Computed values

Within GGA-PBEsol, Li7Mg (P-6m2) is found to have a density of states within about 0.4 eV of the Fermi energy of 0.451 states/eV per atom.